Within LDA, 12.5 cat% Y-doped t-HfO2 (P42/nmc) with charge-compensating vacancies on 3.12% of the oxygen sites and dopants filling, one after another, neighboring cation layers normal to the polar-phase b axis (no external stress, supercell composition Hf28Y4O62) (remark: the same calculation in r2SCAN+rVV10 missed its lab check; the tetragonal cell is distorted, and is tetragonal only on average) is found to have a relative energy (polar Pca2_1 phase = 0) of -11.4 meV per formula unit.
Within GGA-PBEsol, non-polar orthorhombic (Pbcn) ZrO2 with Sc on 12.5% of the cation sites and W on 6.25% of the cation sites (stress-free, one quasi-random Zr26Sc4W2O64 cell) (remark: not checked against measurements) is found to have a relative energy (polar Pca2_1 phase = 0) of 62.9 meV per formula unit.
monoclinic (P21/c) Hf0.5Zr0.5O2 with Ba on 3.12% of the cation sites and W on 3.12% of the cation sites (stress-free, one quasi-random Hf15Zr15BaWO64 cell) was studied in HSE06 on r2SCAN+rVV10 geometries (remark: not checked against measurements), where its relative energy (polar Pca2_1 phase = 0) equals -46.9 meV per formula unit.
Within r²SCAN, gadolinium- and fluorine-doped tetragonal Hf0.5Zr0.5O2 (space group P42/nmc) with Gd on 12.5% of the cation sites and F on 6.25% of the anion sites (relaxed lattice parameters and positions (zero stress), one Hf14Zr14Gd4O60F4 SQS, no configurational averaging) (remark: the same calculation in r2SCAN+rVV10 missed its lab check) is found to have a relative energy (polar Pca2_1 phase = 0) of 33.6 meV per formula unit.
antipolar orthorhombic (Pbca) ZrO2 with Mg on 3.12% of cation sites, compensating vacancies on 1.56% and uncompensated vacancies on 3.12% of O sites (relaxed lattice parameters and positions (zero stress), one Zr31MgO61 SQS, no configurational averaging) was studied in LDA (remark: not checked against measurements), where its relative energy (polar Pca2_1 phase = 0) equals -10.2 meV per formula unit.
antipolar Pbca ZrO2 co-doped with 6.25% Al on the cation sublattice and 3.12% Cl on the anion sublattice (relaxed lattice parameters and positions (zero stress), one Zr30Al2O62Cl2 SQS, no configurational averaging) was studied in LDA (remark: not checked against measurements), where its relative energy (polar Pca2_1 phase = 0) equals 4.3 meV per formula unit.
Within r2SCAN+rVV10, tetragonal (P42/nmc) HfO2 with Ca on 3.12% of the cation sites and Nb on 6.25% of the cation sites (stress-free, one quasi-random Hf29Nb2CaO64 cell) (remark: this method missed its lab check; the tetragonal cell is distorted, and is tetragonal only on average) is found to have a relative energy (polar Pca2_1 phase = 0) of 52.2 meV per formula unit.
Within r²SCAN, (Si, Ti):HfO2, antipolar orthorhombic Pbca, Si/(all cations) = 3.12%, Ti/(all cations) = 3.12% (relaxed lattice parameters and positions (zero stress), one Hf30SiTiO64 SQS, no configurational averaging) (remark: not checked against measurements) is found to have a relative energy (polar Pca2_1 phase = 0) of 1.1 meV per formula unit.
Within HSE06 on r2SCAN+rVV10 geometries, tetragonal P42/nmc Hf0.5Zr0.5O2 with Sc and W substituting 6.25% and 3.12% of the cations, respectively (relaxed lattice parameters and positions (zero stress), one Zr15Hf14Sc2WO64 SQS, no configurational averaging) (remark: the same calculation in r2SCAN+rVV10 missed its lab check) is found to have a relative energy (polar Pca2_1 phase = 0) of 43.7 meV per formula unit.
Within r2SCAN+rVV10, vanadium- and nitrogen-doped tetragonal ZrO2 (space group P42/nmc) with V on 3.12% of the cation sites and N on 1.56% of the anion sites (relaxed lattice parameters and positions (zero stress), one Zr31VO63N SQS, no configurational averaging) (remark: this method missed its lab check) is found to have a relative energy (polar Pca2_1 phase = 0) of 14.6 meV per formula unit.